Computed values

Task: estimate the rev-vdW-DF2 result for the step in which adsorbed CCHCHCHC and adsorbed O react to give adsorbed CCHCHCC and adsorbed OH on Ru(10-15).
Answer: C-H bond length in the transition state (breaking bond) 1.55 angstrom, H-O bond length in the transition state (forming bond) 1.22 angstrom, magnitude of the imaginary frequency at the transition state in the rigid-slab approximation 1697 cm^-1, net charge on the adsorbate at the saddle point (Bader partitioning) -1.87 e and ZPE correction to the forward barrier -0.16 eV

Q: What does rev-vdW-DF2 give for the step in which adsorbed C2H5 and adsorbed O react to give adsorbed CH3CH and adsorbed OH on Ir(111)?
A: The C-H bond length in the transition state (breaking bond) is 1.36 angstrom, the H-O bond length in the transition state (forming bond) is 1.24 angstrom, the magnitude of the imaginary frequency at the transition state in the rigid-slab approximation is 1481 cm^-1, the net charge on the adsorbate at the saddle point (Bader partitioning) is -0.60 e and the ZPE correction to the forward barrier is -0.17 eV.

Task: estimate the rev-vdW-DF2 result for dissociation of adsorbed cyclo[CH2CH2CH2CHCH] into cyclo[CH2CH2CHCHCH]* and H* on Mo(321).
Answer: C-H bond length in the transition state (breaking bond) 1.51 angstrom, magnitude of the imaginary frequency at the transition state in the rigid-slab approximation 916 cm^-1, net charge on the adsorbate at the saddle point (Bader partitioning) -1.09 e and ZPE correction to the forward barrier -0.20 eV